DFT results

[r2SCAN meta-GGA] CaPdIn5 [P4/mmm]: N(E) within ~0.4 eV of E_F = 0.328 states/eV per atom
[GGA-PBEsol] TlKCl2 [No. 225]: formation enthalpy = -1.4 eV/atom